First-principles data

r2SCAN molecular dynamics predicts that the Ga PKA in GaInAs₂ (ZB with CuAu ordering, 4 As nearest neighbours, 144-atom cell, 0 K, PKA direction ~3° off [111], 5° off the nearest-neighbour bond, straight-line miss distance 0.2 Å at the As atom 2.5 Å ahead, single run at 15.7 eV) has a number of surviving As vacancies of 1, a number of surviving Ga vacancies of 0.00, a number of surviving In vacancies of 0.00, a number of surviving interstitials, off-site atoms and antisites of 2, a number of same-species replacements of 0.00 and a final PKA displacement of 0.4 Å.